Calculated properties

When ZrNi₆Si₄ (#187) is calculated with DFT (r2SCAN), the spectral reflectance R(λ) at 450 nm is 46 %, the spectral reflectance R(λ) at 550 nm is 45 %, the spectral reflectance R(λ) at 633 nm is 49 % and the spectral reflectance R(λ) at 650 nm is 49 %.

We ran DFT (r2SCAN) on Y₂ZnGa (#123) and found that its spectral reflectance R(λ) at 450 nm is 57 %, its spectral reflectance R(λ) at 550 nm is 56 %, its spectral reflectance R(λ) at 633 nm is 56 % and its spectral reflectance R(λ) at 650 nm is 56 %.

When Ti₂AsSe₂ (#166) is calculated with r2SCAN+rVV10, the spectral reflectance R(λ) at 450 nm is 41 %, the spectral reflectance R(λ) at 550 nm is 37 %, the spectral reflectance R(λ) at 633 nm is 36 % and the spectral reflectance R(λ) at 650 nm is 37 %.

When Ti2V2Mo3 (R-3m) is calculated with DFT (r2SCAN), the spectral reflectance R(λ) at 450 nm is 55 %, the spectral reflectance R(λ) at 550 nm is 56 %, the spectral reflectance R(λ) at 633 nm is 57 % and the spectral reflectance R(λ) at 650 nm is 58 %.

When Y₄NiPd (#15) is calculated with DFT (r2SCAN), the spectral reflectance R(λ) at 450 nm is 45 %, the spectral reflectance R(λ) at 550 nm is 47 %, the spectral reflectance R(λ) at 633 nm is 51 % and the spectral reflectance R(λ) at 650 nm is 52 %.

We ran DFT (r2SCAN) on Zr₃Pt₂In₃ (#189) and found that its spectral reflectance R(λ) at 450 nm is 53 %, its spectral reflectance R(λ) at 550 nm is 54 %, its spectral reflectance R(λ) at 633 nm is 58 % and its spectral reflectance R(λ) at 650 nm is 59 %.

When Pd₂AuSn₂ (#156) is calculated with DFT (r2SCAN), the spectral reflectance R(λ) at 450 nm is 53 %, the spectral reflectance R(λ) at 550 nm is 63 %, the spectral reflectance R(λ) at 633 nm is 67 % and the spectral reflectance R(λ) at 650 nm is 67 %.

When Ca₃Ni₂Ga₄ (#12) is calculated with DFT (r2SCAN), the spectral reflectance R(λ) at 450 nm is 51 %, the spectral reflectance R(λ) at 550 nm is 60 %, the spectral reflectance R(λ) at 633 nm is 63 % and the spectral reflectance R(λ) at 650 nm is 63 %.

When Nb10Ga6N (P-31m) is calculated with DFT (r2SCAN), the spectral reflectance R(λ) at 450 nm is 51 %, the spectral reflectance R(λ) at 550 nm is 55 %, the spectral reflectance R(λ) at 633 nm is 58 % and the spectral reflectance R(λ) at 650 nm is 59 %.

We ran DFT (r2SCAN) on Y₃PtGe₃ (#12) and found that its spectral reflectance R(λ) at 450 nm is 43 %, its spectral reflectance R(λ) at 550 nm is 43 %, its spectral reflectance R(λ) at 633 nm is 43 % and its spectral reflectance R(λ) at 650 nm is 43 %.

We ran DFT (r2SCAN) on Sc₆As₂P₃S (#12) and found that its spectral reflectance R(λ) at 450 nm is 38 %, its spectral reflectance R(λ) at 550 nm is 39 %, its spectral reflectance R(λ) at 633 nm is 38 % and its spectral reflectance R(λ) at 650 nm is 38 %.

When LaSc₂Au₃ (#123) is calculated with DFT (r2SCAN), the spectral reflectance R(λ) at 450 nm is 39 %, the spectral reflectance R(λ) at 550 nm is 52 %, the spectral reflectance R(λ) at 633 nm is 49 % and the spectral reflectance R(λ) at 650 nm is 52 %.

We ran DFT (r2SCAN) on Y5GeSe4 (I4/m) and found that its spectral reflectance R(λ) at 450 nm is 27 %, its spectral reflectance R(λ) at 550 nm is 24 %, its spectral reflectance R(λ) at 633 nm is 17 % and its spectral reflectance R(λ) at 650 nm is 15 %.

When YScSn (P4/nmm) is calculated with DFT (r2SCAN), the spectral reflectance R(λ) at 450 nm is 48 %, the spectral reflectance R(λ) at 550 nm is 49 %, the spectral reflectance R(λ) at 633 nm is 51 % and the spectral reflectance R(λ) at 650 nm is 52 %.

We ran DFT (r2SCAN) on YCu₁₁Zn (#12) and found that its spectral reflectance R(λ) at 450 nm is 58 %, its spectral reflectance R(λ) at 550 nm is 61 %, its spectral reflectance R(λ) at 633 nm is 71 % and its spectral reflectance R(λ) at 650 nm is 74 %.

When Sc₃Au₄Zn₂Ga₂ (#164) is calculated with DFT (r2SCAN), the spectral reflectance R(λ) at 450 nm is 51 %, the spectral reflectance R(λ) at 550 nm is 57 %, the spectral reflectance R(λ) at 633 nm is 55 % and the spectral reflectance R(λ) at 650 nm is 55 %.